Calculations on RbLiCdSe2 [I-4m2] (on the lattice of RbLiCdS2) with DFT-r2SCAN yield a mean distance to the nearest neighbour of 2.801 Å and a mean distance from the Se site to its 4 nearest neighbours of 2.621 Å.